Simulation summary

We ran r2SCAN+rVV10 on C₆H₁₂Li₂O₁₂S₂ in P-1, no. 2 and found that its effective hole mass 2° away from the [10−1] direction is 3.9 m0.
We ran r2SCAN on Ca₄ZrPd₅ in P4/mmm, no. 123 and found that its ε′(633 nm) is -10 and its ε″(633 nm) is 9.6.
We ran r2SCAN+rVV10 on KAgThCl₆ in P-31c, no. 163 and found that its valence-band separation E_v1 − E_v2 is 0.00 eV.
When TiNi2Pd in P4/mmm is calculated with r2SCAN, the closest Ni–Pd contact distance is 2.60 Å and the closest Ti–Ni contact distance is 2.60 Å.
We ran r2SCAN on La₂Pd₅Zn₅ in Pmmm, no. 47 and found that its CIE 1976 lightness is 77, its CIELAB a* is 4, its CIELAB b* (+ yellow, − blue) is 7 and its chroma C* is 8.
When Y2SnI2 in P-3m1 is calculated with r2SCAN+rVV10, the closest Y–Sn contact distance is 3.03 Å and the closest Y–I contact distance is 3.17 Å.
We ran r2SCAN+rVV10 on Tb₁₀B₂Br₁₅ in P-1, no. 2 and found that its elastic constant C11 is 74.7 GPa, its elastic constant C12 is 14.9 GPa, its elastic constant C13 is 13.0 GPa, its elastic constant C22 is 54.9 GPa, its elastic constant C23 is 25.1 GPa and its elastic constant C33 is 59.2 GPa.
We ran r2SCAN on ZrPtZn₅ in P4/mmm, no. 123 and found that its average net Bader charge per Zr atom is 1.41 e, its average net Bader charge per Pt atom is -1.32 e and its average net Bader charge per Zn atom is -0.02 e.
We ran r2SCAN on ZrRhPd in Cm, no. 8 and found that its interband part of Im ε(ω) at a photon energy of 0.5 eV is 33, its interband part of Im ε(ω) at a photon energy of 0.75 eV is 34, its interband part of Im ε(ω) at a photon energy of 1 eV is 31, its interband part of Im ε(ω) at a photon energy of 1.25 eV is 28, its interband part of Im ε(ω) at a photon energy of 1.5 eV is 26 and its interband part of Im ε(ω) at a photon energy of 2 eV is 25.
When BaPt₂AlSn in P2₁/m, no. 11 is calculated with r2SCAN, the PDOS(E_F) of barium 5d orbitals per eV per atom of Ba is 0.64, the PDOS(E_F) of platinum 5d orbitals per eV per atom of Pt is 0.31, the PDOS(E_F) of aluminum 3p orbitals per eV per atom of Al is 0.88, the PDOS(E_F) of tin 5s orbitals per eV per atom of Sn is 0.065 and the PDOS(E_F) of tin 5p orbitals per eV per atom of Sn is 0.57.
When beta-VO(PO₄) is calculated with r2SCAN, the compression modulus is 50 GPa.
We ran r2SCAN on Ti₂TlC MAX phase and found that its abs. cross section per particle volume (small sphere in water, 400–700 nm) is 14 μm²/μm³ and its abs. cross section per particle volume (small sphere in water, 700–1350 nm) is 4.6 μm²/μm³.